Relaxed structures from a DFT study of In on Cd's site at the Te core of the 30° Shockley partial in CdTe (F-43m)

They can include metastable forms and reference structures, such as a clean host or a free molecule. Learned potentials proposed many of the starting structures, and made any amorphous part.

The defect in the dipole's cell (Cd287InTe288, charge +3), relaxed in r2SCAN:
576
Lattice="24.8616 -22.7179 1.0841 23.4425 22.7179 -1.3517 0 0 18.5481" pbc="T T T"
Cd 33.182 11.855 -0.66
Cd 17.092 11.773 -0.556
Te 17.128 14.629 -0.551
Te 27.888 7.088 -0.457
Cd 22.49 8.001 -0.453
Cd 30.546 8.055 -0.528
Te 22.477 10.843 -0.489
Te 30.523 10.885 -0.548
Cd 25.153 11.797 -0.488
Te 25.174 14.637 -0.459
Cd 19.82 15.562 -0.469
Cd 27.845 15.601 -0.499
Cd 27.965 4.257 -0.364
Te 19.889 18.411 -0.382
Te 27.901 18.439 -0.406
Cd 22.581 19.376 -0.355
Cd 25.539 0.473 -0.162
Cd 17.514 0.387 -0.118
Cd 33.475 0.511 -0.146
Cd 31.098 -3.348 0.095
Te 36.623 -4.2 0.196
Te 17.796 -8.07 0.348
Cd 36.603 -7.081 0.315
In 15.068 -3.346 0.346
Cd 12.434 -7.157 0.608
Cd 39.335 -3.38 0.607
Te 9.748 -8.033 0.741
Te 12.423 -4.307 0.691
Cd 7.119 -3.285 0.866
Te 39.598 -0.504 0.92
Te 47.61 -0.498 0.885
Cd 44.957 0.467 0.932
Te 7.225 -0.452 1.025
Cd 4.582 0.516 1.104
Te 4.869 3.341 1.328
Cd 7.566 4.291 1.325
Cd 39.956 4.364 1.328
Te 7.652 7.128 1.437
Te 39.934 7.169 1.412
Cd 10.36 8.014 1.54
Cd 37.231 0.752 1.567
Te 13.124 3.185 1.575
Te 37.253 3.508 1.639
Cd 34.535 8.113 1.631
Cd 13.071 11.809 1.63
Cd 15.783 4.198 1.749
Te 15.766 7.046 1.717
Te 34.529 10.931 1.651
Te 31.896 7.111 1.789
Cd 18.451 7.993 1.809
Te 18.449 10.841 1.768
Te 26.507 10.867 1.829
Cd 21.133 11.784 1.826
Cd 29.175 11.825 1.774
Te 21.164 14.63 1.849
Te 29.188 14.661 1.81
Cd 13.504 0.34 1.892
Te 21.274 3.308 1.918
Cd 31.933 4.288 1.869
Te 23.861 7.085 1.871
Cd 26.533 8.032 1.858
Cd 23.845 15.584 1.864
Cd 26.594 19.4 1.923
Te 29.304 3.291 1.964
Cd 23.948 4.252 1.958
Te 23.915 18.427 1.955
Cd 21.564 0.494 2.137
Te 18.918 -0.486 2.189
Te 26.865 -0.491 2.175
Te 34.859 -0.502 2.186
Cd 29.52 0.466 2.162
Te 24.378 -4.26 2.369
Te 32.492 -4.262 2.429
Cd 19.085 -3.295 2.413
Cd 27.055 -3.324 2.36
Te 21.723 -19.421 2.522
Cd 24.405 -18.446 2.451
Te 24.477 -15.61 2.534
Cd 27.16 -14.658 2.506
Te 27.182 -11.816 2.522
Cd 29.865 -10.876 2.536
Te 21.794 -8.037 2.541
Te 29.852 -8.03 2.485
Cd 24.472 -7.097 2.476
Cd 32.542 -7.122 2.542
Cd 35.184 -3.368 2.478
Cd 19.179 -14.63 2.631
Te 35.248 -11.849 2.613
Cd 21.833 -10.873 2.569
Te 37.95 -8.042 2.648
Te 16.422 -4.326 2.622
Te 19.152 -11.805 2.681
Cd 16.435 -7.191 2.662
Cd 13.775 -10.908 2.848
Cd 40.648 -7.147 2.848
Te 13.767 -8.08 2.91
Te 40.704 -4.283 2.925
Cd 43.418 -3.365 3.021
Cd 8.41 -7.097 3.069
Cd 11.12 -3.276 3.076
Te 8.463 -4.263 3.153
Te 43.605 -0.516 3.237
Cd 40.99 0.51 3.245
Te 11.175 -0.467 3.329
Cd 8.568 0.601 3.273
Te 3.31 -0.476 3.439
Cd 0.645 0.48 3.48
Te 41.191 3.315 3.632
Te 8.949 3.38 3.652
Cd 38.593 8.095 3.743
Cd 11.705 4.223 3.804
Te 11.709 7.066 3.874
Te 35.903 7.206 3.938
Cd 35.857 4.407 3.971
Cd 14.403 7.99 4.022
Te 14.413 10.849 3.962
Cd 33.172 11.844 3.981
Te 17.235 3.316 4.101
Te 19.826 7.088 4.143
Cd 30.538 8.05 4.11
Te 22.487 10.861 4.149
Te 30.514 10.88 4.089
Cd 17.1 11.78 4.08
Te 17.132 14.635 4.085
Cd 27.86 15.608 4.138
Te 33.283 3.318 4.193
Cd 19.92 4.257 4.224
Te 27.881 7.084 4.179
Cd 22.509 8.024 4.185
Cd 25.165 11.809 4.15
Te 25.187 14.649 4.179
Cd 19.825 15.563 4.168
Te 27.931 18.451 4.232
Te 14.978 -0.542 4.342
Te 25.292 3.295 4.293
Cd 27.952 4.253 4.274
Te 19.891 18.412 4.253
Cd 22.583 19.374 4.277
Te 22.862 -0.486 4.481
Te 30.865 -0.508 4.498
Cd 17.555 0.53 4.455
Cd 25.525 0.471 4.485
Cd 33.48 0.512 4.496
Cd 28.412 -18.441 4.743
Te 28.419 -4.262 4.689
Cd 23.03 -3.316 4.682
Cd 31.102 -3.345 4.733
Te 25.726 -19.405 4.764
Cd 20.433 -18.44 4.848
Te 28.496 -15.602 4.824
Cd 31.183 -14.656 4.845
Cd 25.84 -10.877 4.839
Te 25.812 -8.037 4.799
Cd 28.492 -7.104 4.797
Te 20.355 -4.267 4.758
Te 36.621 -4.205 4.832
Te 20.475 -15.609 4.942
Cd 23.155 -14.656 4.856
Te 23.159 -11.82 4.886
Te 31.217 -11.811 4.857
Cd 33.916 -10.907 4.936
Te 33.919 -8.043 4.869
Cd 20.45 -7.104 4.858
Cd 15.036 -3.282 4.942
Cd 17.805 -10.869 5.004
Te 17.772 -8.034 5.004
Cd 36.601 -7.087 4.951
Te 15.129 -11.803 5.159
Cd 12.417 -7.177 5.246
Cd 39.333 -3.383 5.244
Te 12.445 -4.349 5.313
Te 9.733 -8.045 5.381
Cd 7.163 -3.33 5.503
Te 47.606 -0.501 5.515
Te 39.598 -0.506 5.556
Cd 12.657 0.411 5.627
Cd 44.953 0.468 5.565
Te 7.374 -0.466 5.659
Cd 4.675 0.483 5.745
Te 4.909 3.318 5.97
Cd 7.597 4.292 5.973
Cd 39.956 4.367 5.966
Te 13.04 3.213 6.135
Te 7.667 7.121 6.088
Te 39.932 7.172 6.05
Cd 37.234 0.754 6.205
Cd 10.388 7.974 6.219
Te 37.253 3.509 6.277
Cd 15.743 4.152 6.341
Cd 34.533 8.107 6.266
Te 34.53 10.924 6.286
Cd 13.068 11.808 6.27
Te 15.742 7.013 6.359
Te 31.893 7.106 6.424
Cd 18.425 7.98 6.446
Te 18.44 10.83 6.406
Cd 29.178 11.836 6.412
Te 29.203 14.676 6.449
Cd 31.929 4.283 6.504
Te 23.859 7.076 6.509
Cd 26.531 8.031 6.496
Te 26.51 10.868 6.467
Cd 21.125 11.776 6.465
Te 21.161 14.623 6.486
Cd 23.842 15.579 6.501
Te 21.253 3.294 6.572
Te 29.299 3.287 6.599
Cd 23.933 4.242 6.602
Te 23.913 18.423 6.587
Cd 26.589 19.397 6.555
Te 18.848 -0.527 6.773
Te 26.853 -0.494 6.819
Te 34.864 -0.503 6.825
Cd 21.517 0.471 6.777
Cd 29.51 0.462 6.803
Te 24.379 -4.262 7.004
Cd 27.056 -3.326 6.997
Cd 24.404 -18.447 7.086
Cd 27.156 -14.656 7.139
Te 29.854 -8.031 7.12
Cd 24.465 -7.1 7.115
Te 32.494 -4.263 7.066
Cd 19.009 -3.367 7.089
Cd 35.186 -3.37 7.115
Te 21.724 -19.421 7.158
Te 24.475 -15.611 7.169
Te 27.18 -11.816 7.158
Cd 21.829 -10.869 7.207
Cd 29.863 -10.877 7.168
Te 21.787 -8.034 7.179
Cd 32.542 -7.121 7.173
Cd 19.176 -14.623 7.267
Te 35.255 -11.879 7.263
Te 19.147 -11.798 7.314
Te 37.949 -8.044 7.285
Cd 16.413 -7.098 7.322
Te 16.336 -4.263 7.274
Cd 13.774 -10.896 7.489
Cd 40.648 -7.149 7.485
Te 13.759 -8.071 7.557
Te 40.704 -4.285 7.561
Cd 8.428 -7.065 7.712
Cd 11.25 -3.389 7.695
Cd 43.419 -3.366 7.656
Te 8.525 -4.219 7.805
Te 43.604 -0.518 7.871
Cd 40.989 0.509 7.88
Te 3.318 -0.479 8.047
Te 11.835 -0.592 8.124
Cd 0.65 0.48 8.096
Cd 8.206 0.693 8.058
Te 8.991 3.344 8.31
Te 41.191 3.314 8.268
Cd 38.589 8.095 8.381
Cd 11.801 4.074 8.531
Te 11.718 6.955 8.544
Cd 35.854 4.406 8.608
Te 35.9 7.204 8.576
Te 14.405 10.832 8.599
Cd 33.157 11.815 8.612
Cd 14.383 7.973 8.665
Cd 30.53 8.034 8.745
Te 30.498 10.863 8.727
Cd 17.092 11.773 8.718
Te 17.128 14.629 8.722
Te 17.134 3.326 8.766
Te 33.28 3.315 8.829
Te 19.805 7.07 8.777
Te 27.872 7.074 8.817
Cd 22.495 8.003 8.821
Te 22.477 10.843 8.785
Cd 25.155 11.794 8.786
Te 25.175 14.635 8.815
Cd 19.82 15.561 8.803
Cd 27.847 15.593 8.775
Te 25.287 3.288 8.929
Cd 19.864 4.24 8.862
Cd 27.948 4.243 8.91
Te 19.891 18.411 8.888
Te 27.905 18.434 8.864
Cd 22.583 19.374 8.911
Cd 17.755 0.636 9.044
Te 14.464 -0.652 9.088
Te 22.824 -0.488 9.121
Te 30.865 -0.513 9.132
Cd 25.494 0.463 9.121
Cd 33.479 0.51 9.132
Te 28.417 -4.266 9.327
Cd 23.041 -3.316 9.317
Te 25.73 -19.407 9.395
Cd 28.416 -18.445 9.369
Te 25.812 -8.038 9.434
Cd 28.493 -7.108 9.434
Te 20.371 -4.273 9.396
Cd 31.101 -3.351 9.371
Cd 20.433 -18.439 9.484
Te 28.493 -15.607 9.451
Cd 23.154 -14.656 9.492
Cd 31.172 -14.647 9.479
Te 23.158 -11.819 9.521
Te 31.215 -11.805 9.489
Cd 25.839 -10.879 9.476
Te 33.919 -8.034 9.502
Cd 20.439 -7.113 9.501
Te 36.624 -4.205 9.47
Te 20.474 -15.608 9.575
Cd 17.799 -10.866 9.637
Cd 33.912 -10.893 9.56
Te 17.761 -8.033 9.633
Cd 36.604 -7.087 9.589
Cd 14.922 -3.451 9.631
Te 15.125 -11.804 9.798
Cd 12.388 -7.235 9.901
Cd 39.334 -3.383 9.881
Te 9.701 -8.079 10.022
Te 12.327 -4.417 10.074
Cd 7.14 -3.363 10.134
Te 47.61 -0.499 10.136
Te 39.597 -0.506 10.191
Cd 44.956 0.466 10.196
Te 7.276 -0.507 10.371
Cd 4.607 0.49 10.393
Te 4.894 3.32 10.6
Cd 7.583 4.288 10.63
Cd 39.955 4.364 10.601
Te 7.658 7.123 10.708
Te 39.931 7.169 10.685
Cd 37.232 0.752 10.84
Cd 10.369 8.003 10.824
Te 13.129 3.195 10.934
Te 37.252 3.508 10.913
Cd 34.531 8.104 10.906
Te 34.526 10.921 10.923
Cd 13.072 11.804 10.91
Te 15.764 7.063 11.004
Te 18.447 10.846 11.044
Cd 15.774 4.225 11.12
Cd 31.928 4.28 11.141
Te 23.844 7.062 11.147
Te 31.891 7.103 11.06
Cd 18.453 8 11.096
Cd 26.517 8.012 11.135
Te 26.492 10.849 11.105
Cd 21.132 11.783 11.101
Cd 29.159 11.806 11.053
Te 21.16 14.629 11.122
Te 29.165 14.641 11.091
Cd 23.842 15.581 11.138
Te 21.232 3.285 11.194
Te 29.297 3.284 11.235
Cd 23.918 4.225 11.233
Te 23.909 18.424 11.223
Cd 26.588 19.396 11.2
Te 18.722 -0.502 11.43
Te 26.852 -0.498 11.441
Cd 21.426 0.456 11.401
Cd 29.508 0.46 11.433
Te 34.863 -0.504 11.461
Cd 13.566 0.41 11.547
Te 24.374 -4.263 11.645
Cd 27.051 -3.33 11.635
Cd 24.407 -18.448 11.719
Cd 24.465 -7.1 11.749
Te 32.495 -4.266 11.703
Cd 18.997 -3.349 11.684
Te 21.726 -19.423 11.791
Te 24.477 -15.613 11.802
Cd 27.159 -14.66 11.773
Te 27.183 -11.819 11.792
Cd 21.829 -10.872 11.844
Cd 29.866 -10.88 11.807
Te 21.788 -8.037 11.815
Te 29.855 -8.034 11.757
Cd 32.544 -7.126 11.813
Cd 35.187 -3.371 11.752
Cd 19.175 -14.625 11.901
Te 35.251 -11.859 11.885
Te 19.147 -11.8 11.944
Te 37.95 -8.046 11.923
Te 16.342 -4.283 11.925
Cd 16.408 -7.119 11.957
Cd 13.771 -10.907 12.135
Cd 40.648 -7.149 12.123
Te 13.757 -8.084 12.21
Te 40.705 -4.285 12.198
Cd 43.419 -3.366 12.292
Cd 8.389 -7.123 12.358
Cd 11.057 -3.307 12.402
Te 8.407 -4.293 12.467
Te 43.605 -0.517 12.503
Cd 40.99 0.507 12.515
Te 3.287 -0.48 12.698
Te 11.129 -0.501 12.675
Cd 0.627 0.48 12.734
Cd 8.552 0.603 12.681
Te 41.19 3.312 12.903
Te 8.943 3.388 12.956
Cd 38.592 8.086 13.019
Cd 11.697 4.238 13.166
Cd 35.856 4.404 13.246
Te 11.704 7.078 13.168
Te 35.901 7.202 13.214
Te 14.412 10.847 13.244
Cd 14.403 7.989 13.324
Cd 33.171 11.835 13.251
Te 17.226 3.311 13.426
Te 19.819 7.084 13.424
Cd 30.534 8.041 13.381
Te 22.479 10.853 13.424
Te 30.511 10.87 13.364
Cd 17.099 11.779 13.362
Cd 25.156 11.8 13.426
Te 17.13 14.634 13.361
Cd 19.822 15.562 13.442
Cd 27.841 15.599 13.418
Te 33.281 3.315 13.466
Cd 27.945 4.243 13.544
Cd 19.912 4.254 13.518
Te 27.875 7.075 13.453
Cd 22.504 8.016 13.464
Te 25.17 14.638 13.455
Te 19.888 18.411 13.526
Te 27.892 18.436 13.514
Cd 22.58 19.374 13.548
Te 25.283 3.289 13.562
Te 22.815 -0.489 13.715
Cd 25.486 0.461 13.733
Te 30.864 -0.511 13.764
Cd 17.531 0.525 13.823
Cd 33.479 0.51 13.768
Cd 23.012 -3.316 13.949
Te 14.905 -0.468 13.916
Te 25.724 -19.406 14.031
Cd 28.412 -18.441 14.008
Te 20.336 -4.261 14.02
Te 28.42 -4.265 13.96
Cd 31.102 -3.348 14.005
Cd 20.433 -18.442 14.117
Te 28.496 -15.602 14.087
Cd 23.156 -14.659 14.126
Cd 31.184 -14.659 14.121
Te 31.218 -11.813 14.127
Cd 25.841 -10.88 14.109
Te 25.814 -8.039 14.067
Te 33.92 -8.042 14.141
Cd 20.443 -7.098 14.13
Cd 28.493 -7.107 14.068
Te 36.624 -4.205 14.107
Te 20.475 -15.612 14.207
Te 23.161 -11.823 14.155
Cd 33.916 -10.906 14.205
Cd 36.602 -7.087 14.225
Cd 14.976 -3.268 14.218
Cd 17.805 -10.878 14.272
Te 17.771 -8.045 14.263
Te 15.131 -11.813 14.437
Cd 12.399 -7.136 14.523
Cd 39.335 -3.383 14.518
Te 9.729 -8.057 14.661
Te 12.393 -4.314 14.665
Cd 7.114 -3.298 14.8
Te 39.602 -0.506 14.831
Te 47.597 -0.499 14.778
Cd 44.946 0.467 14.835
Te 7.24 -0.463 14.949
Cd 4.596 0.512 15.033
Cd 12.411 0.346 15.151
Te 4.878 3.338 15.244
Cd 39.957 4.36 15.24
Cd 7.581 4.285 15.291
Te 39.936 7.165 15.324
Te 7.658 7.124 15.362
Cd 37.235 0.751 15.479
Te 13.018 3.182 15.456
Cd 10.371 7.995 15.507
Cd 34.532 8.106 15.542
Cd 13.067 11.814 15.549
Te 37.253 3.507 15.551
Te 15.738 6.981 15.644
Te 34.527 10.923 15.561
Cd 15.731 4.105 15.708
Te 31.893 7.106 15.697
Cd 18.414 7.964 15.734
Te 18.436 10.818 15.683
Te 26.504 10.861 15.742
Cd 21.118 11.769 15.741
Cd 29.171 11.817 15.688
Te 29.18 14.652 15.726
Te 21.275 3.298 15.845
Cd 31.929 4.283 15.777
Te 23.861 7.079 15.785
Cd 26.533 8.026 15.772
Te 21.153 14.617 15.761
Cd 23.832 15.576 15.777
Cd 26.569 19.396 15.839
Te 29.299 3.287 15.869
Cd 23.947 4.247 15.879
Te 23.894 18.419 15.865
Te 18.893 -0.488 16.097
Te 26.848 -0.493 16.063
Te 34.863 -0.503 16.098
Cd 21.546 0.478 16.054
Cd 29.506 0.462 16.064
Te 24.376 -4.261 16.265
Te 32.493 -4.261 16.339
Cd 19.028 -3.303 16.35
Cd 27.053 -3.324 16.265
Te 21.72 -19.421 16.428
Cd 24.401 -18.446 16.353
Te 24.475 -15.611 16.439
Cd 27.157 -14.656 16.406
Te 27.181 -11.815 16.428
Cd 29.864 -10.877 16.44
Te 21.793 -8.037 16.441
Te 29.854 -8.031 16.393
Cd 24.47 -7.098 16.382
Cd 32.542 -7.12 16.445
Cd 35.186 -3.369 16.388
Cd 19.181 -14.636 16.537
Te 35.25 -11.861 16.538
Cd 21.835 -10.873 16.478
Te 16.356 -4.323 16.536
Te 19.156 -11.811 16.578
Te 37.949 -8.039 16.561
Cd 16.423 -7.177 16.597
Cd 13.769 -10.904 16.762
Te 13.755 -8.077 16.819
Cd 40.649 -7.146 16.761
Te 40.706 -4.282 16.837
Cd 43.421 -3.364 16.932
Cd 11.063 -3.191 16.932
Cd 8.398 -7.097 16.983
Te 8.442 -4.271 17.095
Te 43.609 -0.516 17.149
Cd 40.993 0.508 17.157
Te 3.268 -0.48 17.332
Cd 8.631 0.451 17.254
Cd 0.614 0.483 17.376
Te 11.232 -0.481 17.503
Te 41.193 3.313 17.543
Te 8.921 3.295 17.591
Cd 38.591 8.088 17.653
Cd 11.671 4.092 17.775
Te 11.709 6.978 17.816
Cd 35.854 4.405 17.883
Te 35.9 7.204 17.851
Cd 14.38 7.972 17.936
Te 14.406 10.833 17.873
Te 17.189 3.21 18.041
Te 33.279 3.317 18.103
Cd 19.855 4.208 18.135
Te 19.809 7.05 18.051
Te 14.918 -0.661 18.249
Te 25.309 3.298 18.203
Te 22.881 -0.485 18.38
Te 30.86 -0.509 18.4
Cd 28.394 -18.431 18.643
Te 20.38 -4.274 18.648
Te 28.414 -4.261 18.596
Cd 23.049 -3.313 18.584
Te 25.711 -19.404 18.67
Te 28.486 -15.593 18.727
Cd 25.843 -10.879 18.75
Te 25.812 -8.037 18.706
Cd 28.493 -7.105 18.706
Cd 20.436 -18.44 18.758
Cd 23.159 -14.658 18.766
Cd 31.171 -14.642 18.753
Te 23.162 -11.82 18.794
Te 31.213 -11.799 18.765
Cd 33.907 -10.882 18.837
Te 33.917 -8.024 18.777
Cd 20.465 -7.109 18.767
Te 20.477 -15.609 18.851
Cd 17.814 -10.904 18.908
Te 15.13 -11.811 19.066
